crystal	symmetry	case	method	remark	result
In3AlAs4	P-43m	Au_{Al} center, atomically ordered alloy	r²SCAN+rVV10	-	Bader charge on Au for defect charge state q = -1 -0.23 e; Bader charge on Au for defect charge state q = -2 -0.28 e
amorphous multicomponent oxide with In, Ga and Zn cations in a mole ratio of 1:4:1	-	O atom (bonded to 2 Ga and 1 Zn; 3.34 Å from the defect) at an O vacancy (charge 0; the missing O was bonded to 1 In, 1 Ga and 2 Zn; nearest metals Zn at 1.7 Å, In at 1.7 Å, Zn at 1.8 Å, Ga at 2.4 Å and Ga at 3.6 Å)	LAK on r²SCAN geometries	such values missed their lab check; a learned potential made the glass; the sign means little, as η is near 1	C_Q(¹⁷O) -3.46 MHz
a bilayer of H-MoSeTe (Te-Mo-Se from the bottom) on H-MoSeTe (Se-Mo-Te from the bottom) midway between AbA BaB and AbA CbC stacking	-	sites lettered from the bottom, anions in capitals	HSE06-D3(BJ) on r²SCAN+rVV10 geometries	not checked against measurements; sensitive to the layer spacing, which this method didn't relax	ΔE_tot w.r.t. AbA BaB stacking 73.58 meV per unit cell
aqueous cleavage of the Si-Si bond of Si(OH)3-SiH2CH3 (a cluster model of carbon-doped silicon) by HF	-	explicit solvation by 3 further H2O, 1 mol dm⁻³ etchant, by an associative mechanism	DLPNO-CCSD(T)/CBS//B3LYP-D4 plus ωB97M-V/SMD solvation	this method missed its lab check	activation free energy at 25 °C (largest rise from the reactants or any earlier minimum) 112.5 kJ mol⁻¹; log10 of the pseudo-first-order Eyring rate constant per bond in s⁻¹ at 25 °C and 1 mol/L etchant -6.9
amorphous SiO2 terminated with free OH groups at 1.4 per nm²	-	etch step (*O)3Si(OH) + HF(g) + HF(g) → (*O)2SiF(OH) + *OH + HF(g) (HF breaking the Si-O back bond, with a second HF as the proton's relay), Si site with initial Si-O bond lengths of 1.62, 1.63, 1.65 and 1.66 Å, cleavage of the 1.66 Å bond, 1.45 nm² surface cell	HSE06-D3(BJ)//r²SCAN+rVV10 with a ωB97M-V cluster correction	not checked against measurements; one patch of a glass that a learned potential made; one site of one small amorphous model; the surface is metastable, as it has a lower form	ΔE_ads of the co-adsorbed reactant pair (negative if favorable) -1.35 eV
amorphous multicomponent oxide with In, Ga and Zn cations in a mole ratio of 3:2:1	-	O atom (bonded to 2 In and 2 Zn; 3.01 Å from the defect) at interstitial H (charge -1; as a hydroxyl; nearest metals Ga at 2.5 Å, In at 2.6 Å, Zn at 2.6 Å, Zn at 3.0 Å and In at 3.1 Å)	LAK on r²SCAN geometries	such values missed their lab check; a learned potential made the glass; it may ionize in a larger cell; metals trap two of the electrons, and in HSE06 such forms are almost never as stable as charge +1; includes a lasting rearrangement of the glass; the sign means little, as η is near 1	C_Q(¹⁷O) -2.20 MHz
sinoite (disilicon dinitride oxide)	-	N_{O}-C_{N} associate, ground-state configuration in each charge state	DD-r²SCAN	its two charges lie on unlike sites or axes; not checked against measurements	(0/1-) thermodynamic transition level above the valence band edge 2.93 eV; ∂(ε(0/-1) − E_VBM)/∂P 57 meV/GPa; linear pressure coefficient of E_CBM − ε(0/-1) 7 meV/GPa
amorphous multicomponent oxide with In, Ga and Zn cations in a mole ratio of 2:3:1	-	Ga atom (neighbours O at 1.88, 1.91 and 1.91 Å; nearest metal Zn at 2.66 Å; 3.56 Å from the defect) with the most spin in its sphere at an O vacancy holding one H (charge 0; as H on metal; the missing O was bonded to 1 In, 2 Ga and 1 Zn; nearest metals Ga at 1.8 Å, Ga at 2.2 Å, In at 2.4 Å, Zn at 2.9 Å and Ga at 3.6 Å)	HSE06 on r²SCAN geometries	not checked against measurements; a learned potential made the glass; it may ionize in a larger cell; this method's Ga and In couplings were 30 to 70% too small in two measured radicals; the isotropic part lacks core polarization; this form is never the stable one in HSE06	⁶⁹Ga isotropic hyperfine coupling constant 3236 MHz; ⁶⁹Ga principal hyperfine coupling (smallest in magnitude) 3180 MHz; intermediate-magnitude principal component of the gallium-69 hyperfine interaction 3182 MHz; largest-magnitude principal component of the gallium-69 hyperfine interaction 3345 MHz
the gas-phase silylation InF3 + SiHCl3 → In(SiCl3)F2 + HF	-	-	transition-state theory with Eckart tunneling on ωB97M-V//ωB97X-D3(BJ)	not checked against measurements	log10 of the high-pressure-limit rate constant (cm³ molecule⁻¹ s⁻¹) at 100 °C -26.5; log10 of the high-pressure-limit rate constant (cm³ molecule⁻¹ s⁻¹) at 200 °C -23.9; log10 of the high-pressure-limit rate constant (cm³ molecule⁻¹ s⁻¹) at 300 °C -22.2; log10 of the high-pressure-limit rate constant (cm³ molecule⁻¹ s⁻¹) at 400 °C -21.0
oxygen vacancy with 2 added hydrogen atoms near the interface of Al2O3 on Ga-terminated GaAs(001)	-	0.1 Å into the amorphous Al2O3 from interface 1, the upper cation-terminated (001) face of GaAs against Al2O3	TASK	one site in one model; one charge is only metastable; includes a wider rearrangement of the stack; the same calculation in HSE06 missed its lab check	(+2/+1) charge transition level above the VBM of GaAs 1.70 eV; (+1/0) charge transition level above the VBM of GaAs -0.45 eV
hydroxylated anatase TiO2(001), with 4.7 terminal OH per nm²	-	C atom (bonded to 3 H and N; one of 4 alike) of intact adsorbed SiMe2(NMe2)2, coverage 0.78 per nm²	PBEsol ΔSCF on r²SCAN+rVV10 geometries	not checked against measurements; the real surface's full reconstruction is left out; at best metastable, as a reacted form is lower	C 1s CLS (ref.: C bonded to 3 H and 1 N in BDMADMS gas) -0.59 eV
hafnium orthosilicate	I41/amd	Re_{Hf} center, under the most favourable growth conditions for the dopant, Δμ_Re = 0 eV and Δμ_Hf = -6.71 eV relative to the elemental phases	r²SCAN with HSE06 band edges	not checked against measurements	formation energy in the -3 charge state with the Fermi level at the valence band maximum 20.13 eV; midgap formation energy 2.95 eV
a free-standing (100) film of 6 cation layers cut from β (C2/m) Ga2O3	-	indexed on a 12.2 × 3.0 × 5.8 Å cell, 2×1 cell, bare, doped with 1 Sc for Ga per 35 Å² cell, dopants in the second cation layer	one-shot HSE06 on r²SCAN+rVV10 orbitals and geometries	not checked against measurements; the k-mesh can miss a band edge	E_vac − E_VBM at the surface closest to the dopants 8.01 eV; ionisation energy of the far face 8.18 eV; depth of the conduction band minimum below the vacuum level of the face near the dopants 3.94 eV; E_vac − E_CBM at the far surface 4.11 eV; calculated band-gap energy (counting any surface states) 4.07 eV
SiI2CH2CHCH2* fragmentation step giving CH2CHCH2* + SiI2* on a CoSi2(110) slab with an Co/Si mixed termination	-	-	r²SCAN+rVV10//rev-vdW-DF2	not checked against measurements; an adsorbate has partly split	reaction energy for separately adsorbed reactants and products 0.48 eV
amorphous InGaO_x (In/Ga = 1/5)	-	O atom (of a hydroxyl; neighbours Ga at 2.03 Å (which has 3 O), Ga at 2.05 Å (5 O), Ga at 2.18 Å (5 O); H at 0.987 Å; 0.99 Å from the defect) at interstitial H (charge -1; as a hydroxyl; nearest metals Ga at 2.5 Å, Ga at 2.5 Å, Ga at 2.6 Å, Ga at 2.6 Å and Ga at 3.0 Å)	HSE06 ΔSCF on r²SCAN geometries	a learned potential made the glass; metals trap two of the electrons, and in HSE06 such forms are almost never as stable as charge +1; without the cell's charged background, about 0.2 eV higher per unit of positive charge	O 1s binding energy relative to the average for oxygen in the defect-free film 1.33 eV
bare Mo(110)	-	band of the umbrella of CH3 bonded to N (2 modes per cell) at the reacting site before the step NMe2* → MeN=CH2* + H* (earlier: NMe2 is adsorbed alone), 1.1 nm² cell	DFT (PBEsol)	not checked against measurements	IIR per cell (E ⊥ surface) 1.7 km/mol